At the r2SCAN level, LaGa(PO4)2 in P-3 shows a 5d-projected electron count per La site in the occupied bands of 1.0, an occupied La 5d band center relative to the valence band maximum of -2.64 eV, a 4f-projected electron count per La site in the occupied bands of 0.2, an occupied La 4f band center relative to the valence band maximum of -1.53 eV, a 4s-projected electron count per Ga site in the occupied bands of 0.5 and an occupied Ga 4s band center relative to the valence band maximum of -7.53 eV.